SrAu2GeS2Se2 (P21212), P21212 order with 54% unlike pairs
functional: r²SCAN
average electron effective mass: 0.45 m0

NbTaCa<sub>4</sub>O<sub>9</sub> (#158)
functional: r²SCAN
average electron effective mass: 3.33 m0